* methylated a-SiO2 (SiOCH model) with 2.8 Si-CH3 and 1.4 OH per nm², reaction O-H* + Ta(NMe2)5 → O-Ta(NMe2)4* + HNMe2 (Ta(NMe2)5 = pentakis(dimethylamido)tantalum) at a full inhibitor layer of bis(dimethylamino)dimethylsilane (bound by SiMe2(NMe2)2 + H* → SiC4H12N* + C2H7N; 0.7 per nm²), 1.45 nm² supercell, gas pressure 10 Pa: transition-state theory on ωB97M-V//r2SCAN+rVV10 (remark: not checked against measurements; from a constrained structure, not a true saddle; one patch of a glass that a learned potential made; the slab may have a lower form; with estimated vibrations) activation energy for reaction out of the adsorbed state from the Arrhenius equation at 250 °C 1.02 eV, log10[k(250 °C)/s⁻¹] for the adsorbed precursor state reacting 4.1, lg(k_rev/s⁻¹), T = 250 °C 1.5, log10 of the reactive sticking probability at 250 °C -8.5